Computed values

compound; symmetry; case; theory; remark; result
LaIr2B2N; I4/mmm; -; BLYP; doubtful: it includes the strain energy of another functional's geometry; E_f -1.02 eV atom⁻¹
SrZrPd2; P4/mmm; -; rev-vdW-DF2; doubtful; mean Fermi velocity ⟨vF⟩ 3.980 10⁵ m/s
CdHg2ZnS4; I-42m; -; DFT (PBEsol); -; cell volume per atom 23.5 A^3/atom
Y3Co2Ga; P4/mmm; -; DFT (PBEsol); -; bulk modulus B 83 GPa
BeZn3Se3Te; R3m; -; DFT (PBEsol); without LO-TO splitting; highest phonon wavenumber at q = 0 (without LO–TO splitting) 480 cm-1
Cs2SF4Cl2; I4/m; -; DFT (PBEsol); -; calculated direct gap Eg,dir 2.292 eV
Cs3Rb2LiSb2; R-3m; -; N12; -; electron effective mass 0.13 m₀
Ag2Rh5; I4/mmm; +2% uniaxial strain along [001]; PET-OMat-S (machine-learned potential); -; "strain energy per atom 2.956 meV/atom; applied uniaxial stress (σ > 0 for tension) 3.129 GPa"